formula & symmetry & functional & calculated band-gap energy [eV] \\
\hline
silver gold silicide Ag5Au3Si2 & P4/mmm, no. 123 & DFT (r2SCAN) & 0.00 \\